First-principles data

Compound  Space group  Case  Functional  Debye temperature from elastic wave velocities [K]
TaMoC2  P4/mmm  on the lattice of ZrTaC2  PBEsol  554.6